DFT results

BaPbTeO6 [P312] by MACE-MPA-0 (machine-learned potential) => average volume per atom 17 Å^3/atom
In2Ga2PAs3 [Cmm2], P1 order with 67% unlike pairs by PET-MAD-S 1.6 (machine-learned potential) => average volume per atom 25 Å^3/atom